Computed values

At the DFT-r2SCAN level, Cs2BaZn2Se4 [#12] shows a mean distance from Zn to its 4 nearest neighbours of 2.537 Å. At the DFT-r2SCAN level, Ba3ZnCdSb4 [Cm] shows a mean distance from Zn to its 4 nearest neighbours of 2.843 Å and a mean distance from Cd to its 4 nearest neighbours of 2.914 Å.